DFT results

formula	symmetry	case	method	formation enthalpy [eV]
RuBe2H6	R-3	neutral Ru vacancy, Ru-rich	r2SCAN	2.1
KBa7Bi2SbTe3	P21/m	neutral Te vacancy, Te-rich	r2SCAN+rVV10	4.5
Ti3CuAu2 intermetallic	P2_1/m	neutral copper vacancy, Cu-rich	r2SCAN	1.6
Sc3Rb3Po2Se4	C2/m	neutral selenium vacancy, Se-rich	r2SCAN	4.4
Sr3Sn2Se5 (strontium tin selenide)	C2/m	neutral selenium vacancy, Se-rich	r2SCAN+rVV10	3.4
ZnTa2O6	Pbcn	neutral O vacancy, O-rich	r2SCAN	6.1
NaInGe2 (sodium indium germanide)	C222_1	neutral indium vacancy, In-rich	r2SCAN+rVV10	2.5
Mg2WMo5S8 (magnesium tungsten molybdenum sulfide)	P1	neutral sulfur vacancy, S-rich	r2SCAN+rVV10	3.5
Y9Co8Al7	Pm	neutral Y vacancy, Y-rich	r2SCAN	1.2
Ag3Mg3La2CaAs6	P31m	neutral lanthanum vacancy, La-rich	r2SCAN	6.3
NaBa2BiTe	P4/nmm	neutral Te vacancy, Te-rich	r2SCAN+rVV10	4.6
BiAlB2O6	R-3	neutral oxygen vacancy, O-rich	r2SCANh	6.1
orthorhombic perovskite AlScO3	-	neutral scandium vacancy, Sc-rich	r2SCAN	13.7
SnHgCu2Te3S	Cm	neutral copper vacancy, Cu-rich	r2SCAN+rVV10	0.4
Sr3B2N4	Pm-3m	neutral nitrogen vacancy, N-rich	r2SCAN+rVV10	3.5
Ba7CuAl17Se32 (barium copper aluminum selenide)	P1	neutral aluminum vacancy, Al-rich	r2SCAN	0.3
RbNaTa2O6 (rubidium sodium tantalum oxide)	P4/mmm	neutral oxygen vacancy, O-rich	r2SCAN	5.8
NaBiS2 (sodium bismuth sulfide)	R-3m	neutral bismuth vacancy, Bi-rich	r2SCAN+rVV10	4.0
Co8Mn7CrS16	P2	neutral S vacancy, S-rich	r2SCAN	4.0
SrIr3Te6 (strontium iridium telluride)	P-31m	neutral strontium vacancy, Sr-rich	r2SCAN	3.9
Sc3Ga5O12 (scandium gallium oxide)	Ia-3d	neutral oxygen vacancy, O-rich	HSE06	4.3
SrPd2Pt3 intermetallic	P6/mmm	neutral palladium vacancy, Pd-rich	r2SCAN	1.0
calcite-type ScBO3	R-3c	neutral Sc vacancy, Sc-rich	r2SCAN	15.6
Sm3IrIn5	P-62m	neutral In vacancy, In-rich	r2SCAN	1.8